First-principles data

Formula, Symmetry, Method, Remark, Mixing energy relative to K4Br3Cl and K4I3Cl in the Im-3m structure [meV per atom]
K4I2BrCl, I4/mmm, PET-OMat-S (machine-learned potential), doubtful: the cell and its end members may not have kept one structure, 8.930